Simulation summary

- Fe<sub>2</sub>Au<sub>6</sub>Ag (C2/m): DFT-LDA theoretical bandgap 0.00 eV
- p-chloranil (C<sub>6</sub>Cl<sub>4</sub>O<sub>2</sub>), (001) biaxial strain, ε = +1.5%: GW (G₀W₀@r2SCAN) theoretical bandgap 4.26 eV
- NiPdAuZn<sub>3</sub> (I4/mmm), (110) biaxial strain, ε = -0.75%: HSE06 hybrid DFT theoretical bandgap 0.00 eV
- Cs3SO4H (P-43m), +1% uniaxial strain along [111]: HSE06 hybrid DFT theoretical bandgap 3.87 eV
- NiAg2CuIn2 (P3m1), -3% biaxial strain in the (0001) plane: r2SCAN meta-GGA theoretical bandgap 0.00 eV
- Cu<sub>2</sub>C<sub>2</sub>N<sub>2</sub>SeS (P3m1): HLE16 theoretical bandgap 2.85 eV
- K<sub>2</sub>Cd (P6/mmm): DFT-LDA theoretical bandgap 0.00 eV
- MgLaYAl (P4/nmm): revTPSS theoretical bandgap 0.00 eV
- SiO2 (P1), +1% uniaxial strain along [100]: B3LYP theoretical bandgap 7.80 eV [experiment: unstrained SiO2 (amorphous, fused silica): band gap 9.0 eV (298 K)]
- Au<sub>2</sub>Pb<sub>5</sub> (R-3m), pressure: 0.5 GPa: HISS+SOC theoretical bandgap 0.00 eV
- NaCd<sub>2</sub>InS<sub>4</sub> (Cm): HSE06 hybrid DFT theoretical bandgap 2.27 eV
- HfTiCo2B6 (C2/m): HISS theoretical bandgap 0.00 eV
- C22H24S2 (P-1), at 2 GPa: DD-r2SCANH theoretical bandgap 4.35 eV
- Fe<sub>2</sub>Co<sub>3</sub>Ge (P-3m1): AM05+SOC theoretical bandgap 0.00 eV
- RhBi<sub>2</sub> (C2/m): HSE06 hybrid DFT theoretical bandgap 0.00 eV [experiment: RhBi2 (phase not stated): band gap 0 eV (a metal, no gap)]
- FeSeO (P2<sub>1</sub>/c), pressure: 15 GPa: HSE06 hybrid DFT theoretical bandgap 2.93 eV
- Y3Ga3Zn2N2 (R-3m), on the lattice of Y3Sc3Zn2N2: HSE06 hybrid DFT theoretical bandgap 0.00 eV
- PtC<sub>2</sub>O<sub>4</sub> (P2<sub>1</sub>/c): HSE06 hybrid DFT theoretical bandgap 2.69 eV
- delta-MoN (P6<sub>3</sub>mc), pressure: 15 GPa: r2SCAN meta-GGA theoretical bandgap 0.00 eV [experiment: MoN (hexagonal, ordered, P63mc) at ambient pressure: band gap 0 eV (a metal, no gap)]
- PbSrTi<sub>2</sub>O<sub>6</sub> (P4/mmm): DFT-LDA theoretical bandgap 1.85 eV [experiment: Pb0.5Sr0.5TiO3 (alloy): optical gap 3.55 eV (film)]
- W<sub>2</sub>Co<sub>3</sub>PtNi<sub>2</sub> (Pmm2), keeping the Fe<sub>2</sub>Co<sub>3</sub>PtNi<sub>2</sub> lattice: HSE12s theoretical bandgap 0.00 eV
- Co<sub>3</sub>P<sub>2</sub>O<sub>8</sub> (P-1): HSE06 hybrid DFT (remark: doubtful: the cell isn't fully relaxed) theoretical bandgap 4.25 eV
- Ni2AsI (R3m), at 1.5 GPa: rev-vdW-DF2 theoretical bandgap 0.00 eV
- LiICl<sub>2</sub> (P6<sub>3</sub>/mmc), pressure: 1 GPa: DFT (PBEsol) theoretical bandgap 0.49 eV